Calculated properties

At the DFT (r2SCAN) level, the (110) surface of Fe2Co2Ni [I4mm, no. 107] (5.2 Å film) shows an average nearest-neighbor distance ⟨dNN⟩ of 2.451 Å, a slab thickness between the outermost nuclei of 3.577 Å and a shortest interatomic distance d_min of 2.417 Å. According to DFT (PBEsol), the (100) surface of GdMn2Si2 [I4/mmm, no. 139] (5.8 Å film) has an average nearest-neighbor distance ⟨dNN⟩ of 2.441 Å, a slab thickness between the outermost nuclei of 3.841 Å and a shortest interatomic distance d_min of 2.289 Å. According to hybrid DFT (HSE06), the (001) surface of SrGeN2 [P21/c] (13.1 Å film) has an average nearest-neighbor distance ⟨dNN⟩ of 1.985 Å, a slab thickness between the outermost nuclei of 12.12 Å and a shortest interatomic distance d_min of 1.777 Å. According to DFT (r2SCAN), the (110) surface of ordered Hf0.5Zr0.5Ag [P4mm, no. 99] (4.8 Å film) has an average nearest-neighbor distance ⟨dNN⟩ of 2.828 Å, a slab thickness between the outermost nuclei of 2.782 Å and a shortest interatomic distance d_min of 2.809 Å.